Simulation summary

α-cristobalite SiO2(101) surface with 4.9 single silanol groups/nm², reaction O-H* + GeCl4 + MeNH2 → O-GeCl3* + MeNH2·HCl (first ligand exchange), A_cell = 1.63 nm² by r²SCAN+rVV10 -> μ_after − μ_before for the surface in this step (per cell, outward component, without any gaseous product) 0.15 e Å
monoclinic HfO2(-111) hydroxylated to 2.3 bridged and 2.3 terminal OH groups/nm², surface Hf atom (bonded to 6 O, and to O of the adsorbate; 1.6 Å below the adsorbate-free surface's top heavy atom; one of 2 alike) beside the adsorbed product of the step O-H* + VO(OiPr)3 → O-VO(OiPr)2* + iPrOH, θ = 0.76 nm⁻² by PBEsol ΔSCF on r²SCAN+rVV10 geometries (remark: its lab check passed, but had no case like this; the product may have lower forms; less sure for a transition metal in a compound) -> Hf 4f7/2 chemical shift referenced to the substrate's own Hf 4f7/2 line 0.13 eV
a-InGaZnO4 terminated by OH at an areal density of 6.9 nm⁻², band of the Si-H stretch of SiH3 bonded to O (the 2nd highest in wavenumber of 3 such; one mode per cell) at the reacting site before the step O-H* + O-SiH3* → (O)2SiH2* + H2 (earlier: SiH3(NiPr2) binds at O-H and loses NiPr2 as HNiPr2), 1.2 nm² per periodic cell by rev-vdW-DF2 (remark: one small patch, and a learned potential made the glass) -> average length of the bonds undergoing the stretching vibration 1.502 Å
Ga-La co-doped h-BN-like AlN (12.5% Ga, 12.5% La of cation sites), constrained to be planar, cell and ions relaxed to zero stress, single Al36Ga6La6N48 SQS cell by HSE06 on r²SCAN+rVV10 geometries (remark: this method missed its lab check) -> calculated energy band gap (counting any defect levels) 2.9 eV
Cu(hfac)(vtms) adsorbed on Al/Cu-terminated η2-CuAl(001) (axes b < c < a), hfac: hexafluoroacetylacetonate, vtms: vinyltrimethylsilane, SiC5H12 by r²SCAN+rVV10//rev-vdW-DF2 (remark: the same calculation in rev-vdW-DF2 missed its lab check on binding energies) -> Gibbs free energy change on adsorption (harmonic) at 200 °C and 10 Pa -2.50 eV, Gibbs free energy change on adsorption (harmonic) at 300 °C and 10 Pa -2.19 eV, Gibbs free energy change on adsorption (harmonic) at 400 °C and 10 Pa -1.88 eV
initially clean Rh(100) after adsorption of 10.5 N atoms per nm², 1.15 nm² slab cell by r²SCAN+rVV10 (remark: a rebuilt layer, which a real surface needn't reach; from a provisional projection; its electronic state is in doubt; r2SCAN+rVV10's magnetism here may be an artefact) -> mean ICOHP for N-Rh pairs where the added N binds to 3 Rh -5.09 eV, ⟨ICOBI⟩(N–Rh), added N, CN_Rh = 3 0.77
outward migration of phosphorus at the Si-terminated (112) face of tetragonal MoSi2, 1.2 at./nm² of P, subsurface-to-surface migration between the most stable sites, starting depth up to 2.15 Å by BEEF-vdW on rescaled rev-vdW-DF2 geometries (remark: not checked against measurements; a host atom moved far off its site; metastable, as a structure with a displaced host atom lies over 1 eV lower; the saddle leads to a state with a displaced host atom) -> E_a (overall, without ZPE) 0.08 eV
In-Ga-O in the amorphous phase (In:Ga at. ratio 3:1), O atom (bonded to 4 In; 2.52 Å from the defect) at interstitial H (charge -1; as H on metal; nearest metals In at 1.9 Å, In at 2.0 Å, Ga at 2.7 Å, In at 3.2 Å and In at 3.2 Å) by HSE06 on r²SCAN geometries (remark: such values missed their lab check; a learned potential made the glass; usually not the lowest form at this charge; includes a lasting rearrangement of the glass) -> ¹⁷O C_Q 2.76 MHz
amorphous In-Ga-Zn oxide (In:Ga:Zn = 1:1:4), Zn atom (bonded to 5 O; 3.77 Å from the defect) at an O vacancy with one H 3.4 Å away (charge -1; as H on metal; the missing O was bonded to 1 Ga and 2 Zn; the metals nearest to the vacant site are Zn at 1.6 Å, Zn at 1.7 Å, Zn at 2.1 Å, Zn at 2.2 Å and Zn at 3.3 Å) by DFT-r2SCAN (remark: not checked against measurements; a learned potential made the glass; it may ionize in a larger cell; metals trap two of the electrons, and in HSE06 such forms are almost never as stable as charge +1; includes a lasting rearrangement of the glass; without the cell's charged background, about 0.2 eV higher per unit of positive charge; with the core hole its sign may differ) -> initial-state Zn 1s binding energy relative to the average for zinc in the defect-free film -0.28 eV, initial-state Zn 1s core-level binding energy shift relative to the same atom in the defect-free structure 0.01 eV
germanium at the coincidence-lattice interface of copper (111) with the tantalum-terminated (0001) face of WC-type TaN, 1 solute per 0.66 nm², 4:3 surface unit cell match, twist angle 30°, TaN strain -0.6% and -0.6% by RPBE (remark: the same calculation in r2SCAN missed its lab check; an idealized interface, with no sites tried inside the TaN; the conductor would break within itself first) -> Rice-Wang strengthening energy per solute atom (positive = strengthening, negative = embrittling), solute remaining on the Cu surface -0.24 eV
theta-Al2O3, N_O, O sublattice position coordinated by 3 Al atoms, mean separation 1.79 Å, total spin magnetization 0 μB (charge state +1), 1 μB (charge state 0) by DFT-HSE06 -> (+1/0) level relative to the valence band maximum 1.31 eV, (+1/0) level's depth below the conduction band minimum 5.27 eV
aqueous cleavage of the Sn-O bond of Sn(OH)3-OZn(OH)(H2O)2 (a cluster model of an oxide of In, Ga, Zn or Sn, such as IGZO or ITO) by acid hydrolysis with H3O⁺, explicit solvation by 3 extra waters, 1 molar etchant, hydrolytic mechanism by r²SCAN-D4/SMD//B3LYP-D4 (remark: this method missed its lab check; the change with temperature is unreliable; the metal has fewer neighbors than in many solids, so may react far more easily than its film; the metal may hold too few waters; ωB97M-V's barriers on metals are below measured ones; forms with a further bridge, which can be much lower, were left out) -> log10 of the per-bond transition state theory rate in s⁻¹ at 80 °C in 1 M etchant 6.3, log10 of the per-bond transition state theory rate in s⁻¹ at 160 °C in 1 M etchant 7.3
MoP (P-6m2), Si_i by optB86b-vdW on r²SCAN geometries (remark: not checked against measurements) -> solution energy of Si relative to bulk Si 4.75 eV
a-SrTiO3, reaction Ti-O + HCl → Ti-Cl + H-O of one molecule with one Ti-O bond, one typical scissile bond of 1.83 Å, first coordination shell of the attacked Ti: 5 O, of the leaving O: 2 Ti, 2 Sr at 90°, 94° and 129° from the bond by PBE0-D3(BJ) on r²SCAN+rVV10 geometries (remark: a learned potential made the glass) -> calculated zone-center band gap of the bare supercell before adding the molecule 5.65 eV
beryllium-doped Hf0.5Zr0.5O2 in the polar Pca2_1 phase, Be on 3.12% of cation sites with compensating V_O on 1.56% of O sites, (001)-oriented film at -2% epitaxial strain, biaxial, one Zr16Hf15BeO63 special quasirandom structure, uniform switching through the t-phase by HSE06 on r²SCAN+rVV10 geometries -> calculated energy band gap (at the transition state) 5.7 eV
cyclo[C(CH3)(SiI2)CHCHCHCH](ads) → cyclo[C(CH3)(SiI)CHCHCHCH](ads) + I(ads) on Si-terminated HfSi(210) (axis convention b < c < a) by RPBE//rev-vdW-DF2 (remark: not checked against measurements) -> surface reaction energy ΔE, each adsorbate in its own cell -0.78 eV